First-principles data

crystal  system  theory  remark  ⁷⁵As isotropic hyperfine coupling constant a_iso [MHz]  ⁷⁵As dipolar hyperfine coupling A_dip (A∥ = A_iso + 2A_dip) [MHz]
zinc-blende GaAs  O_As–S_As center, charge +1, spin 1/2, about Cs symmetry, nucleus: As with 4 Ga at 2.43 to 2.46 Å, 6.19 Å from the atom with the most spin  hybrid DFT (HSE06)  this charge is never the stable one; the isotropic part lacks core polarization; in a test radical the isotropic part was over 25% off the all-electron value  16.3  4.41